With r2SCAN+SOC, we obtain for the (110) face of Mo3 Ta1 Ti2 (P4mm) (d_slab = 4.4 Å) a WF of 4.51 eV.

With r2SCAN, we obtain for the (010) surface of La6AgIn5 (Cmmm) (8.2 Å film) a WF of 3.45 eV.